Simulation summary

α-cristobalite SiO2(101) slab bearing 4.9 single silanols (≡Si-OH) per square nanometer of surface, band of the antisymmetric deformation of CH3 bonded to Si (6 modes per cell) at the reacting site before the step O-SiMe3* + AlCl3 → O-AlCl2* + SiMe3Cl (earlier: SiMe3(NMe2) binds at O-H and loses NMe2 as HNMe2), A_cell = 1.6 nm² by r2SCAN+rVV10 (remark: such values missed their lab check in r2SCAN+rVV10) => harmonic wavenumber of the band's lowest mode 1434 cm-1, harmonic wavenumber of the band's highest mode 1465 cm-1, harmonic wavenumber (as seen by a field normal to the surface) 1460 cm-1, harmonic wavenumber (as seen by a field parallel to the surface) 1449 cm-1
otherwise hydrogen-terminated Si(110) surface, band of the umbrella of GeH3 bonded to Ge (2 modes per cell) at the reacting site after the step Ge2H6(g) → GeH3* + GeH3* (at two bonded surface atoms (bare Ge and bare Ge)), A_cell = 1.3 nm² by r2SCAN+rVV10 (remark: the product may have lower forms) => harmonic wavenumber of the band's lowest mode 766 cm-1, harmonic wavenumber of the band's highest mode 788 cm-1, harmonic wavenumber (as seen by a field normal to the surface) 788 cm-1, harmonic wavenumber (as seen by a field parallel to the surface) 766 cm-1
OH-terminated amorphous InGaZnO4 (6.9 OH nm⁻²), band of the bend of OH bonded to Ga and In (the 4th highest in wavenumber of 4 such; 2 modes per cell) at the reacting site after the step O-H* + WF6 → O-WF5* + HF, A_cell = 1.2 nm² by r2SCAN+rVV10 (remark: such values missed their lab check in r2SCAN+rVV10; one small patch, and a learned potential made the glass; the product may have lower forms) => harmonic wavenumber of the band's lowest mode 483 cm-1, harmonic wavenumber of the band's highest mode 491 cm-1
Ru(0001), with a quarter layer of O in hcp hollows (2×2), band of the C-H stretch of CH bonded to two C and Pt (4 modes per cell) at the reacting site after the step Pt(MeCp)Me3 → C9H15Pt* + H* (Pt(MeCp)Me3 dissociates at a C-H bond of the ring's methyl), 1.0 nm² cell by r2SCAN+rVV10 (remark: such values missed their lab check in r2SCAN+rVV10; the product may have lower forms) => harmonic wavenumber of the band's lowest mode 3213 cm-1, harmonic wavenumber of the band's highest mode 3237 cm-1
bare β-Si3N4(0001), band of the N-C stretch of CH2 bonded to C and N (mixed with the C-C stretch of CH3 bonded to C; the 3rd highest in wavenumber of 4 such; 2 modes per cell) at the reacting site after the step Hf(NEtMe)4 → Hf(NEtMe)3* + NEtMe*, 1.5 nm² cell by r2SCAN+rVV10 (remark: such values missed their lab check in r2SCAN+rVV10; the product may have lower forms) => harmonic wavenumber of the band's lowest mode 878 cm-1, harmonic wavenumber of the band's highest mode 883 cm-1